Calculated properties

transition-state theory on rev-vdW-DF2//r2SCAN+rVV10 predicts that the reaction O-H* + HfCp(NMe2)3 → O-Hf(C5H5)(NMe2)2* + HNMe2 (HfCp(NMe2)3 = (cyclopentadienyl)tris(dimethylamido)hafnium) at a full inhibitor layer of trimethoxy(phenyl)silane (bound by SiPh(OMe)3 + H* → SiC8H11O2* + CH4O; 2.1 per nm²) on amorphous SiO$_2$ film surface with an areal OH density of 4.1/nm² (in-plane cell area 1.45 nm², pressure of the gas 10 Pa) (remark: not checked against measurements; an unconfirmed saddle; one patch of a glass that a learned potential made; the slab has a lower form; with estimated vibrations) has a log10 of the net rate per site in s⁻¹ at 150 °C, ignoring competing reactions of -15.3, a log10 of the net rate per site in s⁻¹ at 250 °C, ignoring competing reactions of -13.7 and a log10 of the net rate per site in s⁻¹ at 350 °C, ignoring competing reactions of -12.5.